Calculated properties

DFT-LDA run on ordered Sc0.75Al0.25N (space group Pm-3m, #221) finished: frequency of the highest optical mode at Γ in the computed cell = 572.4 1/cm, energy relative to the composition-weighted average of ScN and AlN in their Fm-3m forms = 129.1 meV/atom
DFT-LDA run on ilmenite-type MgGeO3 (space group R-3) finished: frequency of the highest optical mode at Γ in the computed cell = 706.2 1/cm
GGA-PBEsol run on ilmenite-type zinc metasilicate finished: frequency of the highest optical mode at Γ in the computed cell = 769.4 1/cm
CHGNet 0.3.0 (machine-learned potential) run on CuAgGa2Se4 (space group I-4) finished: frequency of the highest optical mode at Γ in the computed cell = 175.3 1/cm, energy relative to the composition-weighted average of AgGaSe2 and CuGaSe2 in their I-42d forms = 0.853 meV/atom
MACE-MPA-0 (machine-learned potential) run on W2CrMoO12 (space group Pmm2, #25) finished: frequency of the highest optical mode at Γ in the computed cell = 1062 1/cm
GGA-PBE run on LiY3S3Te2 (space group P-62m, #189) finished: frequency of the highest optical mode at Γ in the computed cell = 425.7 1/cm
MACE-MPA-0 (machine-learned potential) run on BPS2O2 (space group C2) finished: frequency of the highest optical mode at Γ in the computed cell = 881.2 1/cm
PET-OMAD-S (machine-learned potential) run on Cs2RbSn3I9 (space group P-3m1) finished: frequency of the highest optical mode at Γ in the computed cell = 130.2 1/cm
revPBE run on zinc blende mercuric selenide finished: frequency of the highest optical mode at Γ in the computed cell = 163.2 1/cm
GGA-PBE run on SbTaS4, free-standing 2D crystal finished: frequency of the highest optical mode at Γ in the computed cell = 338.9 1/cm
MACE-MPA-0 (machine-learned potential) run on TiRuO3 (space group R3c, #161) finished: frequency of the highest optical mode at Γ in the computed cell = 536.9 1/cm
r²SCAN run on Hf3SiO8 (space group Immm, #71) finished: frequency of the highest optical mode at Γ in the computed cell = 848.6 1/cm, energy relative to the composition-weighted average of HfO2 and SiO2 in their P42/mnm forms = 116.2 meV/atom